According to HSE06 on r2SCAN+rVV10 geometries, a (111)-oriented SrTiO3/SrZrO3 perovskite superlattice (repeating sequence of 2 then 2 cation planes, unstressed cell) (remark: not checked against measurements) has an excess energy over a mechanical mixture of 0.5 perovskite SrTiO3 and 0.5 perovskite SrZrO3 of 92.8 meV per formula unit.